Simulation summary

[PBEsol ΔSCF on r2SCAN geometries] silicon-I, complex formed by bismuth at a substitutional site and carbon at a substitutional site (Bi(Si)–C(Si)), charge -1, atom: C with 3 Si at 1.88 to 1.90 Å, part of the defect (remark: such values missed their lab check; one k-point can split like atoms by about 0.3 eV): core-level C 1s binding-energy shift (relative to C on Si's site at charge 0) = -1.73 eV
[RPBE ΔSCF on r2SCAN+rVV10 geometries] Ru(0001)-(2×2) with 0.25 ML of O in hcp sites, C atom (in C6H14NSi; bonded to 3 H and C; one of 4 alike) of reacted SiH3(NiPr2) (split into C6H14NSi (on O and Ru) and 3 × H (on Ru)), coverage = 0.99/nm2 (remark: not checked against measurements; other products may be lower; the hole is probably overscreened in this small cell): core-level C 1s binding-energy shift (relative to C bonded to 3 H and C in gaseous SiH3(NiPr2), after adding the adsorbate-free surface's work function) = -0.54 eV
[PBEsol ΔSCF on r2SCAN+rVV10 geometries] α-cristobalite SiO2(101) slab with single (Q3) silanols at a coverage of 4.9 nm⁻², C atom (in a molecule with no bond to the surface; bonded to 3 H and N; one of 4 alike) of intact adsorbed SiMe2(NMe2)2, coverage = 0.61/nm2 (remark: not checked against measurements): core-level C 1s binding-energy shift (relative to C bonded to 3 H and N in gaseous SiMe2(NMe2)2) = 0.01 eV
[r2SCAN ΔSCF on r2SCAN+rVV10 geometries] hydroxylated (-111) face of monoclinic-phase HfO2 bearing 2.3 terminal and 2.3 bridging OH groups per square nanometer, C atom (bonded to 2 H and 2 C) of intact adsorbed (2,4-dimethylpentadienyl)(ethylcyclopentadienyl)ruthenium, coverage = 0.76/nm2 (remark: not checked against measurements): core-level C 1s binding-energy shift (relative to C bonded to 2 H and 2 C in gaseous Ru(EtCp)(dmpd)) = -0.37 eV, initial-state part of the C 1s shift (relative to C bonded to 2 H and 2 C in gaseous Ru(EtCp)(dmpd)) = 0.59 eV, final-state (screening) part of the C 1s shift (relative to C bonded to 2 H and 2 C in gaseous Ru(EtCp)(dmpd)) = -0.96 eV
[r2SCAN ΔSCF on r2SCAN+rVV10 geometries] 4H-SiC(0001), with one OH on each top Si atom, C atom (bonded to 2 H, C and Al; one of 3 alike) of intact adsorbed AlEt3, coverage 1.02 per nm² (remark: not checked against measurements; an idealized termination): core-level C 1s binding-energy shift (relative to C bonded to 2 H, C and Al in gaseous AlEt3) = -1.79 eV, initial-state part of the C 1s shift (relative to C bonded to 2 H, C and Al in gaseous AlEt3) = -0.73 eV, final-state (screening) part of the C 1s shift (relative to C bonded to 2 H, C and Al in gaseous AlEt3) = -1.06 eV
[HSE06 ΔSCF on r2SCAN+rVV10 geometries] bare GaN(10-10), C atom (in CH3In; bonded to 3 H and In) of reacted InMe3 (split into CH3In (on Ga and N), CH3 (on N) and CH3 (on Ga)), coverage 1.01 per nm² (remark: not checked against measurements; other products may be lower): core-level C 1s binding-energy shift (relative to C bonded to 3 H and In in gaseous InMe3) = -0.44 eV
[r2SCAN ΔSCF on r2SCAN+rVV10 geometries] Al(111) (clean surface), C atom (in CO; bonded to O, and to Al of the surface) of the adsorbed product of the step Mo(CO)6 → Mo(CO)5* + CO*, coverage = 0.91/nm2 (remark: not checked against measurements; the product may have lower forms): core-level C 1s binding-energy shift (relative to C bonded to O and Mo in gaseous hexacarbonylmolybdenum, after adding the adsorbate-free surface's work function) = -3.48 eV, initial-state part of the C 1s shift (relative to C bonded to O and Mo in gaseous hexacarbonylmolybdenum, after adding the adsorbate-free surface's work function) = -0.14 eV, final-state (screening) part of the C 1s shift (relative to C bonded to O and Mo in gaseous hexacarbonylmolybdenum, after adding the adsorbate-free surface's work function) = -3.34 eV
[r2SCAN ΔSCF on r2SCAN+rVV10 geometries] NH2/NH-terminated β-Si3N4(0001) with 6.0 NH2 nm⁻² and 6.0 NH nm⁻², C atom (in C8H10O2Ru; bonded to 3 H and C; one of 2 alike) of the adsorbed product of the step Ru(dmbd)(CO)3 → Ru(dmbd)(CO)2* + CO (dmbd = 2,3-dimethylbutadiene), coverage = 0.67/nm2 (remark: not checked against measurements; the product may have lower forms): core-level C 1s binding-energy shift (relative to C bonded to 3 H and C in gaseous Ru(dmbd)(CO)3) = -1.65 eV, initial-state part of the C 1s shift (relative to C bonded to 3 H and C in gaseous Ru(dmbd)(CO)3) = -0.94 eV, final-state (screening) part of the C 1s shift (relative to C bonded to 3 H and C in gaseous Ru(dmbd)(CO)3) = -0.71 eV
[PBEsol ΔSCF on r2SCAN+rVV10 geometries] a-Al2O3 (7.2 OH/nm²), C atom (bonded to 3 H and In; one of 3 alike) of intact adsorbed InMe3, coverage = 0.90/nm2 (remark: not checked against measurements; one small patch, and a learned potential made the glass; the surface is metastable, as it has a lower form; at best metastable, as a reacted form is lower; a bond of the surface opens): core-level C 1s binding-energy shift (relative to C bonded to 3 H and In in gaseous InMe3) = -1.50 eV
[RPBE ΔSCF on r2SCAN+rVV10 geometries] clean (010)-oriented NiSi surface (Pnma convention, b shorter than a and c), C atom (in CH3; bonded to 3 H, and to Si of the surface) of reacted AlMe2(OiPr) (split into C4H10AlO (on Ni and Si) and CH3 (on Si)), coverage = 0.44/nm2 (remark: not checked against measurements; the thin slab distorts; the surface is metastable, as it has a lower form; other products may be lower): core-level C 1s binding-energy shift (relative to C bonded to 3 H and Al in gaseous AlMe2(OiPr), after adding the adsorbate-free surface's work function) = -1.35 eV
[r2SCAN ΔSCF on r2SCAN+rVV10 geometries] Mo(110), with half a layer of O in threefold hollows (2×1), C atom (bonded to H and 2 C, and to 2 Mo of the surface) of intact adsorbed MgCp2, coverage 0.89 per nm² (remark: not checked against measurements; partly dissociated, with a bond stretched by over 18%): core-level C 1s binding-energy shift (relative to C bonded to H, 2 C and Mg in gaseous MgCp2, after adding the adsorbate-free surface's work function) = -0.80 eV, initial-state part of the C 1s shift (relative to C bonded to H, 2 C and Mg in gaseous MgCp2, after adding the adsorbate-free surface's work function) = 1.67 eV, final-state (screening) part of the C 1s shift (relative to C bonded to H, 2 C and Mg in gaseous MgCp2, after adding the adsorbate-free surface's work function) = -2.47 eV
[r2SCAN ΔSCF on r2SCAN+rVV10 geometries] Rh(111) (clean surface), C atom (in C10H10Co2O4; bonded to O and Co, and to Rh of the surface) of reacted dicobalt hexacarbonyl tert-butylacetylene (split into C10H10Co2O4 (on Rh) and 2 × CO (on Rh)), coverage = 1.01/nm2 (remark: not checked against measurements; other products may be lower): core-level C 1s binding-energy shift (relative to C bonded to O and Co in gaseous CCTBA, after adding the adsorbate-free surface's work function) = -2.81 eV, initial-state part of the C 1s shift (relative to C bonded to O and Co in gaseous CCTBA, after adding the adsorbate-free surface's work function) = -0.20 eV, final-state (screening) part of the C 1s shift (relative to C bonded to O and Co in gaseous CCTBA, after adding the adsorbate-free surface's work function) = -2.61 eV
[PBEsol ΔSCF on r2SCAN+rVV10 geometries] a-InGaZnO4 (6.9 OH/nm²), C atom (bonded to 3 H and N; one of 8 alike) of intact adsorbed Sn(NMe2)4, coverage = 0.86/nm2 (remark: not checked against measurements; one small patch, and a learned potential made the glass; the surface is metastable, as it has a lower form; at best metastable, as a reacted form is lower): core-level C 1s binding-energy shift (relative to C bonded to 3 H and N in gaseous Sn(NMe2)4) = -0.52 eV
[RPBE ΔSCF on r2SCAN+rVV10 geometries] Co(0001) (clean surface), C atom (in C2H5; bonded to 2 H and C, and to 3 Co of the surface) of reacted EtI (split into C2H5 (on Co) and I (on Co)), coverage = 1.19/nm2 (remark: not checked against measurements; other products may be lower): core-level C 1s binding-energy shift (relative to C bonded to 2 H, C and I in gaseous EtI, after adding the adsorbate-free surface's work function) = -2.49 eV
[RPBE ΔSCF on r2SCAN+rVV10 geometries] bare, unpassivated (100) TiN, C atom (bonded to 3 H and C; one of 2 alike) of intact adsorbed iPrOH, coverage = 0.86/nm2 (remark: not checked against measurements; the hole is probably overscreened in this small cell): core-level C 1s binding-energy shift (relative to C bonded to 3 H and C in gaseous iPrOH, after adding the adsorbate-free surface's work function) = -1.61 eV
[RPBE ΔSCF on r2SCAN+rVV10 geometries] bare W(110), C atom (in C4H10AlO; bonded to 3 H and C; one of 2 alike) of reacted AlMe2(OiPr) (split into C4H10AlO (on W) and CH3 (on W)), coverage 0.88 per nm² (remark: not checked against measurements; other products may be lower): core-level C 1s binding-energy shift (relative to C bonded to 3 H and C in gaseous AlMe2(OiPr), after adding the adsorbate-free surface's work function) = -0.76 eV
[r2SCAN ΔSCF on r2SCAN+rVV10 geometries] Ir(111), with a quarter layer of O in fcc hollows (2×2), C atom (bonded to 2 F, and to Ir of the surface) of intact adsorbed CF2, coverage 0.98 per nm² (remark: not checked against measurements; at best metastable, as a reacted form is lower): core-level C 1s binding-energy shift (relative to C bonded to 2 F in gaseous CF2, after adding the adsorbate-free surface's work function) = -4.81 eV, initial-state part of the C 1s shift (relative to C bonded to 2 F in gaseous CF2, after adding the adsorbate-free surface's work function) = 1.27 eV, final-state (screening) part of the C 1s shift (relative to C bonded to 2 F in gaseous CF2, after adding the adsorbate-free surface's work function) = -6.08 eV
[RPBE ΔSCF on r2SCAN+rVV10 geometries] CoSi2(111) (bare, Si-Co-Si termination), C atom (in C2H5; bonded to 2 H and C, and to Si of the surface) of reacted ZnEt2 (split into C2H5Zn (on Co and Si) and C2H5 (on Si)), coverage = 0.91/nm2 (remark: not checked against measurements; other products may be lower): core-level C 1s binding-energy shift (relative to C bonded to 2 H, C and Zn in gaseous ZnEt2, after adding the adsorbate-free surface's work function) = -1.02 eV
[PBEsol ΔSCF on r2SCAN geometries] CuAu-I ordered InGaAs2 (space group P-4m2), C on As's site next to C on As's site, In and Ga in alternate (001) planes (the real alloy is mostly random), charge +2, atom: C with 1 C at 1.26 Å and 1 Ga at 2.03 Å, part of the defect (remark: such values missed their lab check; one k-point can split like atoms by about 0.3 eV; less sure, as charge may have moved towards the hole): core-level C 1s binding-energy shift (relative to C on As's site at charge -1) = 1.35 eV
[PBEsol ΔSCF on HSE06 geometries] model 4 of a 4H-SiC slab with SiO2-covered polar surfaces, C atom (bonded to 1 C at 1.52 Å and 3 Si at 1.95 to 2.01 Å; 1.5 Å from the defect's centre; 1.3 Å into the 4H-SiC from the interface at the Si face (0001) of 4H-SiC) at a C dangling bond (backed by three C, a C on a Si site of the top layer) (charge +1; 1.2 Å into the 4H-SiC from the interface at the Si face (0001) of 4H-SiC) in a stack (remark: atoms' shifts narrowly missed their lab check; one small model of the interface): core-level C 1s binding-energy shift (relative to the same atom without the defect) = 0.87 eV, initial-state part of the C 1s shift (relative to the same atom without the defect) = 1.02 eV, final-state (screening) part of the C 1s shift (relative to the same atom without the defect) = -0.15 eV